hydroxylated m-ZrO2(-111) slab with 4.5 bridge-bonded OH per nm² of surface, surface Zr atom (bonded to 6 O, and to O of the adsorbate; 1.6 Å below the adsorbate-free surface's top heavy atom; one of 2 alike) beside intact adsorbed acetylacetone (enol), coverage 0.75 per nm²
functional: PBEsol ΔSCF on r2SCAN+rVV10 geometries
remark: its lab check passed, but had no case like this; at best metastable, as a reacted form is lower; a bond of the surface opens; less sure for a transition metal in a compound
core-level Zr 3d5/2 binding-energy shift (relative to the substrate's own line): -0.21 eV